Simulation summary

crystal; symmetry; functional; result
Cu4Co3Ta3; P3m1; DFT-PBEsol; volume 13.4 A^3/atom
Ni7Si; P-6m2; DFT-PBEsol; "C44 64.22 GPa; ν_VRH 0.339; polycrystalline longitudinal elastic wave velocity v_l 6.277 km/s; transverse acoustic velocity v_T in polycrystalline form 3.099 km/s; elastic Debye temperature θ_D 474.8 K"